- monoclinic ZnGaInO4 in P2/m, Se on the O site (Se_O), Ga/Zn row ordering, q = +4, O site with d(Ga–O) = 1.94 Å (×1) and d(In–O) = 2.21–2.23 Å (×3): r2SCAN Bader charge of O (one atom 2.8 Å from the defect's centre) -1.28 e, Bader charge of O (mean over 3 atoms 3.1 Å from the defect's centre) -1.28 e, Bader charge of In (one atom 3.1 Å from the defect's centre) 1.89 e, Bader charge of O (one atom 3.3 Å from the defect's centre) -1.25 e, Bader charge of O (one atom 3.4 Å from the defect's centre) -1.27 e, Bader charge of Zn (one atom 3.4 Å from the defect's centre) 1.34 e
- CO adsorbed on the Mo (321) facet: detailed balance with unit sticking on rev-vdW-DF2 (remark: this method missed its lab check on binding energies) log10 of the desorption rate constant in s⁻¹ (200 °C) -7.3, log10 of the desorption rate constant in s⁻¹ (300 °C) -3.2, log10 of the desorption rate constant in s⁻¹ (400 °C) -0.4
- α-quartz SiO2 in P3221, vacancy of O, net spin 0 μB at charge +2 and 1 μB at charge +1: HSE06 (remark: one charge is never the lowest (negative U); such values missed their lab check) relaxation energy (charge +2, from the geometry of charge +1) 2.28 eV, relaxation energy (charge +1, from the geometry of charge +2) 2.81 eV
- amorphous HfO2 with 6.7 OH per nm², tetrakis(tert-butoxo)hafnium adsorbed on a full inhibitor layer of aniline (bound by aniline + OH* → C6H6N* + H2O; 4.2 per nm²), 1.19 nm² cell, gas at 10 Pa: transition-state theory on r²SCAN+rVV10 (remark: not checked against measurements; crowded by its periodic images; one patch of a glass that a learned potential made; with estimated vibrations) log10 of the equilibrium fractional coverage by the intact molecule, ignoring reactions (250 °C) -8.0